Task: estimate the MACE-MPA-0 (machine-learned potential) result for AlInGa2S4Se2 (P1) (+2.4% [010] uniaxial strain) (remark: without LO-TO splitting).
Answer: highest Γ-point phonon frequency 401 1/cm

Q: What does HISS give for Pd4Ag3 (I4/mmm)?
A: The computed bandgap energy is 0.00 eV.

Task: estimate the DFT-PBEsol result for InGaPAs (R3m) (-4.5% biaxial strain in the (0001) plane, other dimensions held) (remark: without LO-TO splitting).
Answer: highest Γ-point phonon frequency 389 1/cm

Task: estimate the rVV10 result for W3MoSe4Te4 (Pmm2).
Answer: formation energy per atom -0.24 eV atom⁻¹

Q: What does DFT-PBEsol give for PdTeSe (P3m1)?
A: The room-temperature resistivity is 19.9 μΩ-cm.

Q: What does SevenNet-0+D3(BJ) (machine-learned potential) give for BaSiS3 (C2/m)?
A: The G_VRH is 11.16 GPa, the E_Hill is 29.78 GPa, the polycrystalline Poisson's ratio ν (Hill average) is 0.334, the longitudinal wave velocity of the polycrystalline aggregate is 3.581 km/s, the shear sound speed (polycrystalline) is 1.788 km/s and the elastic Debye temperature θD is 204.6 K.

Task: estimate the MACE-MPA-0 (machine-learned potential) result for YSc2InN4 (P4/mmm) (+1% (001) biaxial strain).
Answer: total energy per atom referenced to zero strain 2.917 meV/atom and average in-plane stress (tensile positive) 3.590 GPa

Q: What does PET-OMAD-S (machine-learned potential) give for HfCoNiSi3 (R3m) (-0.5% (0001) biaxial strain) (remark: without LO-TO splitting)?
A: The highest Γ-point phonon frequency is 347 1/cm.

Task: estimate the DFT (LDA) result for BaRhO2 (Cmcm) (remark: doubtful: it includes the strain energy of another functional's geometry).
Answer: formation energy per atom -2.01 eV atom⁻¹

Q: What does DFT-r2SCAN give for Mg2ZnN2 (I4/mmm) (-3.6% (100) biaxial strain)?
A: The total energy per atom referenced to zero strain is 38.05 meV/atom and the average in-plane stress (tensile positive) is -15.05 GPa.

Task: estimate the GW (G₀W₀@PBEsol) result for NiSi2 (nickel disilicide) (Fm-3m) (+2.25% (110) biaxial strain).
Answer: computed bandgap energy 0.00 eV

Task: estimate the r²SCAN+rVV10 result for InPS (P2_1/m) (remark: doubtful: it includes the strain energy of another functional's geometry).
Answer: formation energy per atom -0.44 eV atom⁻¹

Q: What does DFT (LDA) give for PoTe3Cl4 (Cm) (remark: doubtful: it relaxed to a cell whose proportions differ from the given one's by over 8%)?
A: The average electron effective mass is 0.23 mₑ.

Q: What does DFT-HSE06 give for CsMgSbBr6 (P312) (under 1.5 GPa pressure)?
A: The volume is 36.3 Å³/atom.

Q: What does MACE-MPA-0 (machine-learned potential) give for Hf3PbC (Cmcm)?
A: The G_VRH is 65.41 GPa, the E_Hill is 169.9 GPa, the polycrystalline Poisson's ratio ν (Hill average) is 0.299, the longitudinal wave velocity of the polycrystalline aggregate is 4.115 km/s, the shear sound speed (polycrystalline) is 2.204 km/s and the elastic Debye temperature θD is 276.5 K.

Task: estimate the SevenNet-0 (machine-learned potential) result for InSbO3 (R3m).
Answer: volume 16.5 Å³/atom